Computed values

Calculations on Li2BeSiTe4 (P1) (+4.5% biaxial strain in the (001) plane, other dimensions held) with PBEsol+D3 (remark: doubtful) yield a hole effective mass mh* harmonically averaged over directions of 0.681 m_e.
With r²SCAN, we obtain for Li4Au3Sb (I4/mmm) a density of states N(E) averaged over approximately EF ± 0.2 eV of 0.151 states/eV per atom, a polycrystalline shear modulus in the Voigt-Reuss-Hill approximation of 25.68 GPa, a Hill Young's modulus EH of 66.82 GPa, an elastic constant C11 of 113.1 GPa, an elastic constant C12 of 36.65 GPa and an elastic constant C13 of 34.24 GPa.